{"compound": "Sn4Pd2CaSrSi2", "space_group": "C2", "method": "PET-OMAD-S (machine-learned potential)", "remark": "doubtful: it relaxed to a cell whose proportions differ from the given one's by over 8%; without LO-TO splitting", "highest Γ-point phonon frequency [cm⁻¹]": 320}
{"compound": "C6H6BrN", "space_group": "P2_1/m", "system": "at 3 GPa", "method": "DFT (LDA)", "electron band mass [m_e]": 2.58}